Simulation summary

1. HfPdAs (P-62m): r2SCAN λ 0.83, relative contribution of the three lowest phonon branches to λ 34 %, T_c 4.5 K, superconducting Tc from anisotropic theory 4.9 K, critical temperature T_c estimated with McMillan's equation 4.8 K, Tc (Allen-Dynes) 5.0 K